First-principles data

transition-state theory on RPBE//r2SCAN+rVV10 run on α-cristobalite SiO2(101) surface with 4.9 single silanol groups/nm², reaction O-Zr(NMe2)3* + H2S → O-Zr(NMe2)2(SH)* + HNMe2 (co-reactant's ligand exchange; following O-H* + Zr(NMe2)4 → O-Zr(NMe2)3* + HNMe2; the grafted Zr is bonded to one O and one OH of the surface), computational cell spanning 1.63 nm^2 (remark: r2SCAN+rVV10 missed its lab check on barriers; the starting surface has a lower form) finished: lg(r/s⁻¹) per vacant site for reaction from the gas phase at 100 °C and 1 Torr = -3.3, lg(r/s⁻¹) per vacant site for reaction from the gas phase at 200 °C and 1 Torr = -2.2, lg(r/s⁻¹) per vacant site for reaction from the gas phase at 300 °C and 1 Torr = -1.5, lg(r/s⁻¹) per vacant site for reaction from the gas phase at 400 °C and 1 Torr = -1.0